C14H14Cl2N4Zn (P2_1, No. 4), vacant chlorine site, Wyckoff site 2a, x = 0.08, y = 0.18, z = 0.37; r2SCAN+rVV10 with HSE06 band edges; emission linewidth at room temperature for hole capture by the 0 charge state 0.67 eV
As2Se3 (P-1), P on Se's site, site 2i at 0.23 0.38 0.24; r2SCAN+rVV10 with HSE06 band edges; full width at half maximum of the emission band at room temperature for electron capture at charge 0 0.35 eV